According to r²SCAN, the (301) surface plane of SnNi₂P (space group Pnma) (spin-restricted) has a surface formation energy of 1.2 J/m2. According to r²SCAN+rVV10, the (11-20) surface of Ba3V2S8 (space group R-3m) has a surface formation energy of 0.5 J/m2. At the r²SCAN level, the (111) surface plane of τ-AlNi₂₀B₁₄ (spin-restricted) shows a surface formation energy of 2.1 J/m2. At the r²SCAN+rVV10 level, the (100) surface plane of Hg₂Mg₃Se₅ (space group I4̄m2) shows a surface formation energy of 0.5 J/m2. According to r²SCAN, the (221) surface plane of ZnCu₂Ho₂ (space group P4/mbm) has a surface formation energy of 1.2 J/m2. According to r²SCAN, the (101) surface plane of Zn₈Ag₁₆GeSi₇Se₃₂ (space group I4̄) has a surface formation energy of 0.3 J/m2. At the r²SCAN level, the (213̄1) surface plane of Be₅Hf (space group P6/mmm) shows a surface formation energy of 2.9 J/m2. At the r²SCAN level, the (103) surface plane of Zr₂Si (dizirconium silicide) (space group I4/mcm) shows a surface formation energy of 2.2 J/m2. At the r²SCAN level, the (010) surface plane of RuZr₁₆Pb₁₅O₄₈ (space group P1) (remark: may be polar) shows a surface formation energy of 0.8 J/m2. According to r²SCAN, the (11-20) surface of Ca2RhZn6 (space group P-3m1) has a surface formation energy of 0.9 J/m2. At the r²SCAN+rVV10 level, the (100) surface plane of half-Heusler CuMgSb shows a surface formation energy of 1.1 J/m2. At the r²SCAN level, the (100) surface of Mn4Fe3Al2 (space group P-1) shows a surface formation energy of 2.0 J/m2. At the r²SCAN level, the (101̄0) surface plane of Ga₂Co₁₅Y₂ (space group R3̄m) shows a surface formation energy of 2.0 J/m2. At the r²SCAN level, the (001) surface plane of Zr₂O (space group Pbcn) shows a surface formation energy of 1.8 J/m2. According to r²SCAN, the (111) surface plane of Al₆TaHf (space group P4/mmm) has a surface formation energy of 1.9 J/m2. According to r²SCAN+rVV10, the (11̄0) surface plane of CrIn₃₂Hg₇Se₂₄ (space group P1) has a surface formation energy of 0.4 J/m2. At the r²SCAN level, the (100) surface plane of ScBiO₄ (space group Cmmm) shows a surface formation energy of 0.7 J/m2. According to r²SCAN, the (101̄3) surface plane of Zn₂Y₂Te (space group P6̄m2) has a surface formation energy of 1.0 J/m2. According to r²SCAN, the (10-11) surface of Li4PdSn (space group P3m1) has a surface formation energy of 0.7 J/m2. According to r²SCAN, the (013) surface plane of Zn₃CuPd (space group Pnma) has a surface formation energy of 1.3 J/m2. According to r²SCAN, the (001) surface plane of Co₂TiB₄ (space group Immm) (spin-restricted) has a surface formation energy of 2.9 J/m2. According to RPBE, the (114) surface plane of Sn₆Ru₄Ba (space group I4̄2m) has a surface formation energy of 1.0 J/m2. According to r²SCAN, the (011̄2) surface plane of Ni₃Zn₂SbO₈ (space group R3̄m) has a surface formation energy of 1.4 J/m2. According to r²SCAN, the (101̄0) surface plane of In₂SrP₂ (space group P6₃/mmc) has a surface formation energy of 0.7 J/m2.